Simulation summary

r2SCAN0 gives KCa₂₃BiZr₃O₃₂ (Amm2) a theoretical band gap E_g of 5.2 eV.